DFT results

r²SCAN predicts that MnRhTiS4 (space group #8) has a resistivity × MFP, worst axis of 159 ×10⁻¹⁶ Ω m² and a charge-current spin polarization Pj of -98 %.
r²SCAN predicts that Ti5Ru6In (space group Immm) has a resistivity × MFP, worst axis of 26.2 ×10⁻¹⁶ Ω m².